Calculated properties

Q: What does PW91 give for Cs2SnClI5 (space group I4mm, #107)?
A: The E_form is -1.44 eV per atom.

Q: What does PET-OMat-S (machine-learned potential) give for W2MoTaS8 (tungsten molybdenum tantalum sulfide) (space group P-6m2, #187) (remark: doubtful: it includes the strain energy of another functional's geometry)?
A: The E_form is -0.86 eV per atom.

Experiment gives HfSi (Pnma) a formation enthalpy of -142 kJ/mol (298 K).
Task: estimate the MS2 result for HfSi (hafnium monosilicide) (space group Cmmm, #65) (optimized from a Cmmm geometry) (remark: doubtful: it includes the strain energy of another functional's geometry).
Answer: E_form -0.38 eV per atom

Q: What does SevenNet-l3i5 (machine-learned potential) give for NiCoB2 (nickel cobalt boride) (space group P21/m, #11)?
A: The E_form is -0.33 eV per atom.

Q: What does PBE give for SiZr2GeO8 (space group P-4m2) (remark: doubtful: it includes the strain energy of another functional's geometry)?
A: The E_form is -2.35 eV per atom.

Task: estimate the RPBE result for CdPbSi2O7 (space group C2, #5) (remark: doubtful: it includes the strain energy of another functional's geometry).
Answer: E_form -1.84 eV per atom

As measured, V2O5 (Pmmn) has a formation enthalpy of -1552 kJ/mol (298 K).
Task: estimate the PBEsol result for V2O5 (divanadium pentoxide) (space group Cmmm, #65).
Answer: E_form -2.11 eV per atom

Task: estimate the PET-OMat-S (machine-learned potential) result for In5Al2GaTe8 (indium aluminum gallium telluride) (space group C2, #5).
Answer: E_form -0.34 eV per atom